SCAN+rVV10 predicts that beryllium cadmium oxide (BeCdO2) [I-42d, no. 122] (+1% uniaxial deformation along [100]) has a V/N of 10.3 Å^3/atom.